Calculated properties

Cu2O(100) slab with 5.6 bridge-bonded OH per nm² (native Cu oxide model), reaction Hf(NMe2)4 → Hf(NMe2)3* + NMe2* (Hf(NMe2)4 = tetrakis(dimethylamido)hafnium) at a full inhibitor layer of ethanol (bound by EtOH + OH* → C2H5O* + H2O; 5.6 per nm²), A = 1.43 nm², P = 10 Pa by transition-state theory on rev-vdW-DF2//r²SCAN+rVV10 (remark: not checked against measurements; a surface atom is drawn up, over an unknown barrier; from a constrained structure, not a true saddle; the final products' energy is unknown; with estimated vibrations) -> lg(r_net / s⁻¹) per site, competing pathways excluded, T = 150 °C -52.6, lg(r_net / s⁻¹) per site, competing pathways excluded, T = 250 °C -43.6, lg(r_net / s⁻¹) per site, competing pathways excluded, T = 350 °C -37.4
amorphous 2:1:1 indium-gallium-zinc oxide, O atom (of a hydroxyl; neighbours In at 2.24 Å (which has 6 O), In at 2.39 Å (5 O), In at 2.44 Å (6 O); H at 0.993 Å; 0.99 Å from the defect) at interstitial H (charge -1; as a hydroxyl; nearest metals In at 2.5 Å, In at 2.7 Å, Zn at 2.8 Å, Zn at 2.8 Å and In at 2.9 Å) by HSE06 on r²SCAN geometries (remark: such values missed their lab check; a learned potential made the glass; the structure isn't a minimum in HSE06; metals trap two of the electrons, and in HSE06 such forms are almost never as stable as charge +1; includes a lasting rearrangement of the glass; the sign means little, as η is near 1) -> nuclear quadrupole coupling constant C_Q of ¹⁷O -5.12 MHz, quadrupole asymmetry parameter η 0.98
gas-phase dissociation SiH2(NMe2) → SiH2 + NMe2 by CCSD(T)//ωB97X-D3(BJ) (remark: not checked against measurements) -> BDE(0 K) 2.97 eV
reaction Si(CH3)(OC(CH3)(CHC(CH3)(O)))* → acac* + SiCH3* on Ni(111), acac: acetylacetonate by RPBE//rev-vdW-DF2 (remark: the saddle has no imaginary mode on a rigid slab) -> activation energy from the adsorbed reactant 0.68 eV
amorphous 1:1:4 indium-gallium-zinc oxide, O atom (of those within 4 Å) whose 1s level changes most at an O vacancy (charge 0) by LAK with a full core hole on r²SCAN geometries (remark: such values missed their lab check; a learned potential made the glass; some sites may ionize in a larger cell; some sites include a lasting rearrangement of the glass) -> centre of gravity of the oxygen K-edge absorption spectrum over 528–548 eV, with 1 eV broadening and calibration to the measured peak of ZnO, averaged across 16 sites 538.51 eV, centre of gravity of the oxygen K-edge X-ray absorption from 528 to 548 eV, with 1 eV broadening and the energy scale set by the measured ZnO peak, smallest of 16 site values 537.80 eV, max E_centroid across 16 sites for O K-edge XAS (528–548 eV, 1 eV broadening, calibrated on the measured ZnO peak) 538.81 eV, 1σ spread of the O K-edge absorption centroid over 16 sites 0.26 eV, average centre of mass of the K-edge X-ray absorption spectra of the 4 oxygen atoms bound to 1 Ga and 3 Zn, taken between 528 and 548 eV with 1 eV broadening on an energy axis calibrated to the measured ZnO peak 538.50 eV, center of gravity of the O K-edge absorption from 528 to 548 eV (mean of the 4 sites coordinated to 4 Zn, 1 eV broadening, energy scale calibrated to the measured ZnO peak) 538.45 eV
Ru(0001), with a quarter layer of O in hcp hollows (2×2), Cl atom (in BCl2; bonded to B) of reacted BCl3 (split into BCl2 (on O and Ru) and Cl (on Ru)), coverage 0.99 per nm² by r²SCAN+rVV10 (remark: other products may be lower) -> chlorine–boron bond length 1.75 Å, height z (z = 0 at the top heavy atom of the adsorbate-free surface) 3.5 Å
clean Si(001)-2×1, reaction SiH2Cl2(g) → SiHCl2* + H* (dissociative adsorption) at the two atoms of one dimer (bare Si and bare Si), 2.36 nm² cell by RPBE//r²SCAN+rVV10 (remark: r2SCAN+rVV10 missed its lab check on barriers) -> forward reaction barrier from the adsorbed state 0.24 eV, E_TS − E(separated reactants) 0.35 eV, reverse barrier height E_b,rev 2.00 eV, overall kinetic barrier (largest cumulative energy climb between any state and a later one) 0.35 eV
gas-phase reaction Al(CH3)2Cl + CH3OH → Al(CH3O)(CH3)Cl + CH4 by ωB97M-V//ωB97X-D3(BJ) (remark: this method missed its lab check on activation energies) -> enthalpy of the singlet transition state relative to the separated reactants at 298 K -22.5 kJ/mol
gaseous ZrH2F, name: fluorodihydridozirconium by r²SCAN-D4//ωB97X-D3(BJ) (remark: not checked against measurements; a ground state's spin is unsure) -> adiabatic electron affinity (AEA) 0.83 eV, VDE of the anion 0.96 eV
bare m-HfO2(-111) surface, Br atom (bonded to H, and to Hf of the surface) of intact adsorbed HBr, adsorbed at an areal density of 0.76/nm² by r²SCAN ΔSCF on r²SCAN+rVV10 geometries (remark: its lab check passed, but had no case like this; at best metastable, as a reacted form is lower) -> binding energy E_b of the bromine 3d5/2 level with respect to the vacuum level of the surface without adsorbates (calibrated to one measured line) 76.89 eV
InGaZnO4 with an amorphous structure, Zn atom (with a share of the trapped electrons; neighbours O at 2.10, 2.12, 2.15 and 2.20 Å; nearest metal In at 2.86 Å; 2.15 Å from the defect) at an O vacancy holding one H (charge -1; as H on metal; the missing O was bonded to 1 In, 1 Ga and 1 Zn; nearest metals In at 1.9 Å, Ga at 2.1 Å, Zn at 2.1 Å, Ga at 2.8 Å and Ga at 3.2 Å) by r2SCAN (remark: such values missed their lab check; a learned potential made the glass; it may ionize in a larger cell; metals trap two of the electrons, and in HSE06 such forms are almost never as stable as charge +1) -> C_Q (e²qQ/h) of ⁶⁷Zn 13.2 MHz, quadrupole asymmetry parameter η 0.23
cyclo-CH(CH2CH3)CH2CH2CH2CH2_ads at the Ir(111) surface by optB88-vdW//rev-vdW-DF2 (remark: the same calculation in rev-vdW-DF2 missed its lab check on binding energies) -> harmonic Gibbs free energy of adsorption at 10 Pa and 200 °C 0.25 eV, harmonic Gibbs free energy of adsorption at 10 Pa and 300 °C 0.52 eV, harmonic Gibbs free energy of adsorption at 10 Pa and 400 °C 0.78 eV
β-Si3N4(0001) surface with 6.0 OH groups and 6.0 NH groups per nm², etch step (*N)2(*NH)Si(OH) + HF(g) + HF(g) → (*N)2SiF(OH)···*NH2 + HF(g) (HF adding across the Si-N back bond (to *NH), with a second HF as the proton's relay), 1.50 nm² surface cell by transition-state theory on HSE06-D3(BJ)//r²SCAN+rVV10 with a ωB97M-V cluster correction (remark: r2SCAN+rVV10 missed its lab check on barriers; a higher saddle may lie on the way; the products lie above the transition state; the surface is metastable, as it has a lower form) -> log10 of the elementary-step rate constant in s⁻¹ from the adsorbed state at T = 25 °C -5.1, log10 of the elementary-step rate constant in s⁻¹ from the adsorbed state at T = 250 °C 2.2, log10 of the elementary-step rate constant in s⁻¹ from the adsorbed state at T = 600 °C 6.0
gaseous TaI5 in the saturated vapor over solid Ta2I10, molecular solid of P-1 symmetry, primitive cell containing 1 formula unit, packing assumed from the corresponding niobium compound by r²SCAN-D4//rev-vdW-DF2 (remark: the same calculation in rev-vdW-DF2 missed its lab check on differences between like compounds; melting and decomposition are ignored; the crystal's vibrations may need more k-points) -> vapour-phase mole fraction at the temperature where the vapour pressure reaches 1 Torr 1
pristine Ge(100) with tilted dimers in a p(2×2) arrangement, reaction AsH3 → AsH2* + H*, A = 1.28 nm², P = 10 Pa by transition-state theory on optB88-vdW//r²SCAN+rVV10 (remark: r2SCAN+rVV10 missed its lab check on sticking probabilities; a by-product's leaving isn't counted; a lower path may exist; the product can fall back, so it assumes a further step that takes 1 s) -> lg(r_net / s⁻¹) per site, competing pathways excluded, T = 150 °C 2.9, lg(r_net / s⁻¹) per site, competing pathways excluded, T = 250 °C 0.3, lg(r_net / s⁻¹) per site, competing pathways excluded, T = 350 °C -1.6, lg(r_net / s⁻¹) per site, competing pathways excluded, T = 450 °C -2.9
thermally activated ALD of IrSi using Ir(CH2CHCH2)3/SiH4/H2 cycles on IrSi(011) terminated by silicon (cell edges b < a < c), doses: 10 Pa for 2 s then 100 Pa for 10 s then 100 Pa for 10 s, with 5 s purges by a mean-field microkinetic model on optB88-vdW//rev-vdW-DF2 (worse than guessing on published processes) (remark: this model missed its lab check; growth from the precursor alone may be false; the model has no sink for the precursor's carbon, so any that stays limits growth; no growth of IrSi, with solid SiC favoured; that may be false, as this functional puts deposition too far uphill) -> net areal density of Ir atoms added per cycle at 100 °C 0.00 atoms/nm², net areal density of Si atoms added per cycle at 100 °C 0.00 atoms/nm²
gas-phase reaction Ir(hfac)(cod) → Ir(hfac) + cod, cod: 1,5-cyclooctadiene, hfac: hexafluoroacetylacetonato by ωB97M(2)//PBE0-D3(BJ) (remark: not checked against measurements) -> BDE_298 517.4 kJ/mol
reaction [Zn(HO2)(H2O)5]⁺ ⇌ [Zn(HO2)(OH)(H2O)3] + H2O + H⁺ in aqueous solution, ligand, in any protonation state: peroxide by ωB97M-V/SMD//B3LYP-D4 with 12 explicit outer waters (remark: this method missed its lab check; the method's mean absolute error on like measurements is 1.6 log units) -> acid dissociation exponent at 25 °C 9.3, standard Gibbs free energy change for the reaction at 25 °C 53.2 kJ/mol
H3PO4-assisted Si(NHSiH3)(NH2)2-NHSiH3 + H2O reaction (aqueous Si–N cleavage, silicon nitride cluster model), 1 M etchant, 3 more waters treated explicitly, associative channel by ωB97M-V/SMD//B3LYP-D4 (remark: this method missed its lab check) -> electronic complexation energy (reactant complex minus separated reactants) -78.7 kJ/mol, electronic energy of the first transition state (Si-O bond formation) relative to the separated reactants -57.8 kJ/mol, ΔE_el (separated reactants → INT1 adduct) -83.2 kJ/mol, electronic energy of TS2 (H transfer) relative to the separated reactants -67.3 kJ/mol, electronic energy ΔE of intermediate 2 (adduct) referenced to the free reactants -75.8 kJ/mol, ΔE(TS3) vs. separated reactants (2 H transfers) -70.9 kJ/mol
O solute at the fcc Rh Σ5 (001) twist boundary, dopant on Rh site, 2.77 dopant atoms/nm² by LAK + Landauer transport (remark: the same calculation in r2SCAN missed its lab check on pure metals' clean boundaries; the solute changed the boundary's structure; may not be converged) -> change in specific resistance relative to the clean grain boundary 0.115 fΩ m², RA product 0.490 fΩ m², mean electron reflection probability 54.0 %, Landauer conductance divided by cross-sectional area 1.103 ×10¹⁵ S/m²
transition state of the gas-phase ligand exchange Ru(acac)2(CO)2 + SiH2Cl2 → Ru(acac)Cl(CO)2 + SiH2ClOC(CH3)(CHC(CH3)(O)), singlet path; acac: acetylacetonate by ωB97X-V -> imaginary-mode wavenumber (magnitude) 93 cm^-1, sum of Hirshfeld atomic charges Σq over the fragment from reactant 1 0.42 e
gas-phase dissociation CF2ClCF2Cl⁻ (much stretched) → CF2ClCFCl⁻ (as loosely held pieces) + F, parent molecule: 1,2-dichlorotetrafluoroethane by ωB97M-V//ωB97X-D3(BJ) (remark: not checked against measurements) -> E_diss at 0 K 3.12 eV
Heusler Ni2TiGa (space group Fm-3m), r2SCAN structure by r²SCAN + Boltzmann transport with a constant mean free path (remark: this method missed its lab check; the lattice has imaginary phonons at 295 K in one or more functionals; the mean Hall coefficient's sign depends on the scattering that is assumed; the bands' parts of the mean Hall coefficient nearly cancel, so unequal scattering could change even its sign) -> normal Hall coefficient at 295 K (low field, negative for n-type conduction) -0.129 ×10⁻¹⁰ m³/C
gaseous LaOBr, name: bromooxolanthanum by ωB97M-V//ωB97X-D3(BJ) -> La 6s character of the excess-electron orbital in the relaxed anion 62 %, La 5d character of the excess-electron orbital in the relaxed anion 8 %, weight of the relaxed anion's excess-electron orbital outside the span of the occupied free-atom shells 27 %, RMS radius of the excess-electron orbital in the relaxed anion 3.0 Å